According to r²SCAN, ScZr2AuN (space group P4/mmm) has a N 2p electron count per atom (filled states) of 4.1 and an EF-referenced center of mass of the occupied N 2p partial DOS of -4.95 eV.
At the r²SCAN level, Ga2 Pt1 Y8 (space group C2/m) shows an Y 4d electron count per atom (filled states) of 2.0, an EF-referenced center of mass of the occupied Y 4d partial DOS of -1.44 eV, a Pt 5d electron count per atom (filled states) of 8.9, an EF-referenced center of mass of the occupied Pt 5d partial DOS of -3.86 eV, a Ga 4s electron count per atom (filled states) of 1.2 and an EF-referenced center of mass of the occupied Ga 4s partial DOS of -6.30 eV.
According to r²SCAN, La2Ni3ZnAs4 (space group P-4m2) has a La 5d electron count per atom (filled states) of 2.3, a La 4f electron count per atom (filled states) of 0.2, an EF-referenced center of mass of the occupied La 4f partial DOS of -1.98 eV, a Ni 3d electron count per atom (filled states) of 8.9, an EF-referenced center of mass of the occupied Ni 3d partial DOS of -2.13 eV and a Zn 3d electron count per atom (filled states) of 9.9.
At the r2SCAN+U level, Fe1 O12 V4 (space group P1) shows a Fe 3d electron count per atom (filled states) of 5.5, a DOS-weighted average of E − E_VBM over occupied Fe 3d states of -5.59 eV, a V 3d electron count per atom (filled states) of 2.9, a DOS-weighted average of E − E_VBM over occupied V 3d states of -3.19 eV, an O 2p electron count per atom (filled states) of 4.7 and a DOS-weighted average of E − E_VBM over occupied O 2p states of -2.26 eV.
At the r²SCAN level, ordered Li2BaGe0.5Si0.5 (space group Pmm2) shows a Si 3p electron count per atom (filled states) of 4.3 and an EF-referenced center of mass of the occupied Si 3p partial DOS of -1.33 eV.
According to r²SCAN, VCrPd4 (space group P4/mmm) has a V 3d electron count per atom (filled states) of 3.8, an EF-referenced center of mass of the occupied V 3d partial DOS of -1.89 eV, a Cr 3d electron count per atom (filled states) of 4.9, an EF-referenced center of mass of the occupied Cr 3d partial DOS of -2.04 eV, a Pd 4d electron count per atom (filled states) of 9.3 and an EF-referenced center of mass of the occupied Pd 4d partial DOS of -3.29 eV.
At the r²SCAN level, NiAs-type chromium(II) selenide shows a Cr 3d electron count per atom (filled states) of 4.8, an EF-referenced center of mass of the occupied Cr 3d partial DOS of -2.38 eV, a Se 4p electron count per atom (filled states) of 4.8 and an EF-referenced center of mass of the occupied Se 4p partial DOS of -4.48 eV.
At the r2SCAN+rVV10 level, K3La2ScSe6 (space group C2/m) shows a K 3p electron count per atom (filled states) of 6.0, a DOS-weighted average of E − E_VBM over occupied K 3p states of -13.00 eV, a La 5d electron count per atom (filled states) of 1.8, a La 4f electron count per atom (filled states) of 0.2, a DOS-weighted average of E − E_VBM over occupied La 4f states of -0.76 eV and a Sc 3d electron count per atom (filled states) of 1.5.
According to r2SCAN+U, Sr2Mn2SnO8 (space group C2/m) has a Mn 3d electron count per atom (filled states) of 4.8, a DOS-weighted average of E − E_VBM over occupied Mn 3d states of -3.74 eV, a Sn 5s electron count per atom (filled states) of 0.6, a DOS-weighted average of E − E_VBM over occupied Sn 5s states of -6.11 eV, a Sn 5p electron count per atom (filled states) of 0.8 and a DOS-weighted average of E − E_VBM over occupied Sn 5p states of -3.79 eV.
According to r²SCAN, BaZnSn (space group P-6m2) has a Sn 5p electron count per atom (filled states) of 4.2 and an EF-referenced center of mass of the occupied Sn 5p partial DOS of -1.76 eV.
At the r2SCAN+rVV10 level, C6H10INO2 (space group P-1) shows a C 2p electron count per atom (filled states) of 2.7, a DOS-weighted average of E − E_VBM over occupied C 2p states of -4.73 eV, a H 1s electron count per atom (filled states) of 0.7, a DOS-weighted average of E − E_VBM over occupied H 1s states of -4.95 eV, an O 2p electron count per atom (filled states) of 4.5 and a DOS-weighted average of E − E_VBM over occupied O 2p states of -3.41 eV.
According to r2SCAN+U, O12 Pu2 S3 (space group C2/c) has an O 2p electron count per atom (filled states) of 4.8 and a DOS-weighted average of E − E_VBM over occupied O 2p states of -4.76 eV.
According to r2SCAN+U, Ba2 F8 V1 (space group C2/m) has a Ba 5p electron count per atom (filled states) of 5.9, a DOS-weighted average of E − E_VBM over occupied Ba 5p states of -10.65 eV, a V 3d electron count per atom (filled states) of 2.7, a DOS-weighted average of E − E_VBM over occupied V 3d states of -4.27 eV, a F 2p electron count per atom (filled states) of 5.7 and a DOS-weighted average of E − E_VBM over occupied F 2p states of -3.74 eV.
According to r²SCAN, Al1 Cu3 (space group Pmmn) has a Cu 3d electron count per atom (filled states) of 9.7, an EF-referenced center of mass of the occupied Cu 3d partial DOS of -3.52 eV, an Al 3p electron count per atom (filled states) of 2.8 and an EF-referenced center of mass of the occupied Al 3p partial DOS of -4.01 eV.
According to r2SCAN+U+rVV10, Cl1 Cs2 I5 V1 (space group Cm) has a Cl 3p electron count per atom (filled states) of 5.5 and an EF-referenced center of mass of the occupied Cl 3p partial DOS of -3.04 eV.
According to r²SCAN, Ti3V2Zn (space group P4/mmm) has a Ti 3d electron count per atom (filled states) of 3.0, an EF-referenced center of mass of the occupied Ti 3d partial DOS of -1.51 eV, a V 3d electron count per atom (filled states) of 3.9, an EF-referenced center of mass of the occupied V 3d partial DOS of -1.78 eV, a Zn 3d electron count per atom (filled states) of 9.9 and an EF-referenced center of mass of the occupied Zn 3d partial DOS of -7.21 eV.
According to r²SCAN, Au3 Rb2 Tl1 (space group Pmma) has a Rb 4p electron count per atom (filled states) of 6.0, an EF-referenced center of mass of the occupied Rb 4p partial DOS of -12.58 eV, an Au 5d electron count per atom (filled states) of 9.8, an EF-referenced center of mass of the occupied Au 5d partial DOS of -4.14 eV, a Tl 6s electron count per atom (filled states) of 1.5 and an EF-referenced center of mass of the occupied Tl 6s partial DOS of -6.51 eV.
According to r²SCAN, FeHf5Te3 (space group Pnma) has a Te 5p electron count per atom (filled states) of 4.3 and an EF-referenced center of mass of the occupied Te 5p partial DOS of -3.68 eV.
At the r²SCAN level, Ba2SrSbO6 (space group R-3) shows a Ba 5p electron count per atom (filled states) of 5.9, an EF-referenced center of mass of the occupied Ba 5p partial DOS of -10.65 eV, a Sb 5s electron count per atom (filled states) of 0.6, an EF-referenced center of mass of the occupied Sb 5s partial DOS of -6.75 eV, a Sb 5p electron count per atom (filled states) of 1.0 and an EF-referenced center of mass of the occupied Sb 5p partial DOS of -3.62 eV.
According to r²SCAN, In1 S5 Sn4 (space group I4/m) has a S 3p electron count per atom (filled states) of 4.6 and an EF-referenced center of mass of the occupied S 3p partial DOS of -3.90 eV.
According to r2SCAN+rVV10, Cu1 K1 Se3 Te1 (space group P2_1/m) has a K 3p electron count per atom (filled states) of 6.0, an EF-referenced center of mass of the occupied K 3p partial DOS of -14.61 eV, a Cu 3d electron count per atom (filled states) of 9.8, an EF-referenced center of mass of the occupied Cu 3d partial DOS of -2.22 eV, a Te 5s electron count per atom (filled states) of 2.0 and an EF-referenced center of mass of the occupied Te 5s partial DOS of -12.20 eV.
At the r²SCAN level, Mg5Zn2Ga5 (space group C2/m) shows a Zn 3d electron count per atom (filled states) of 10, an EF-referenced center of mass of the occupied Zn 3d partial DOS of -7.92 eV, a Ga 4s electron count per atom (filled states) of 1.5, an EF-referenced center of mass of the occupied Ga 4s partial DOS of -6.37 eV, a Ga 4p electron count per atom (filled states) of 3.1 and an EF-referenced center of mass of the occupied Ga 4p partial DOS of -3.10 eV.
According to r2SCAN+U, Hf1 Ni1 O4 Zn1 (space group Imma) has an O 2p electron count per atom (filled states) of 5.1 and a DOS-weighted average of E − E_VBM over occupied O 2p states of -3.18 eV.
According to r²SCAN, Ge2 Pt3 Sn2 (space group C2/m) has a Pt 5d electron count per atom (filled states) of 9.0, an EF-referenced center of mass of the occupied Pt 5d partial DOS of -3.98 eV, a Sn 5s electron count per atom (filled states) of 1.5, an EF-referenced center of mass of the occupied Sn 5s partial DOS of -7.33 eV, a Sn 5p electron count per atom (filled states) of 2.4 and an EF-referenced center of mass of the occupied Sn 5p partial DOS of -3.34 eV.
At the r²SCAN level, N3 Nb1 Sr2 (space group C2/c) shows a Nb 4d electron count per atom (filled states) of 3.3, a DOS-weighted average of E − E_VBM over occupied Nb 4d states of -2.71 eV, a N 2p electron count per atom (filled states) of 4.4 and a DOS-weighted average of E − E_VBM over occupied N 2p states of -1.59 eV.
At the r²SCAN level, Ag3 Au6 Ga1 (space group P2_1/m) shows a Ga 4p electron count per atom (filled states) of 2.4 and an EF-referenced center of mass of the occupied Ga 4p partial DOS of -4.45 eV.
According to r2SCAN+rVV10, C14H12ClIN2O4 (space group P-1) has a N 2p electron count per atom (filled states) of 3.1, a DOS-weighted average of E − E_VBM over occupied N 2p states of -4.50 eV, an I 5p electron count per atom (filled states) of 4.8, a DOS-weighted average of E − E_VBM over occupied I 5p states of -1.45 eV, a Cl 3p electron count per atom (filled states) of 5.0 and a DOS-weighted average of E − E_VBM over occupied Cl 3p states of -2.76 eV.
At the r²SCAN level, Ag2 In3 Y3 (space group P-62m) shows an In 5p electron count per atom (filled states) of 2.3 and an EF-referenced center of mass of the occupied In 5p partial DOS of -2.23 eV.
At the r2SCAN+rVV10 level, Al2 Ba3 Te6 (space group C2/c) shows a Ba 5p electron count per atom (filled states) of 6.0, a DOS-weighted average of E − E_VBM over occupied Ba 5p states of -13.19 eV, an Al 3p electron count per atom (filled states) of 1.9, a Te 5s electron count per atom (filled states) of 1.8, a DOS-weighted average of E − E_VBM over occupied Te 5s states of -10.29 eV and a Te 5p electron count per atom (filled states) of 4.9.
According to r²SCAN, Cu1 F6 Sn1 (space group P-1) has a Cu 3d electron count per atom (filled states) of 9.1, a DOS-weighted average of E − E_VBM over occupied Cu 3d states of -2.08 eV, a Sn 5s electron count per atom (filled states) of 0.5, a DOS-weighted average of E − E_VBM over occupied Sn 5s states of -8.15 eV, a Sn 5p electron count per atom (filled states) of 0.6 and a DOS-weighted average of E − E_VBM over occupied Sn 5p states of -5.61 eV.
At the r2SCAN+U+rVV10 level, Br8 In2 Mn3 (space group C2/m) shows a Mn 3d electron count per atom (filled states) of 5.2, a DOS-weighted average of E − E_VBM over occupied Mn 3d states of -3.83 eV, an In 5s electron count per atom (filled states) of 2.0, a DOS-weighted average of E − E_VBM over occupied In 5s states of -2.34 eV, an In 5p electron count per atom (filled states) of 0.8 and a Br 4p electron count per atom (filled states) of 5.5.
At the r2SCAN+U level, As2 Fe2 K2 O9 (space group Pnma) shows a K 3p electron count per atom (filled states) of 6.0, a DOS-weighted average of E − E_VBM over occupied K 3p states of -11.82 eV, a Fe 3d electron count per atom (filled states) of 5.6, a DOS-weighted average of E − E_VBM over occupied Fe 3d states of -6.06 eV, an As 4s electron count per atom (filled states) of 0.5 and a DOS-weighted average of E − E_VBM over occupied As 4s states of -9.06 eV.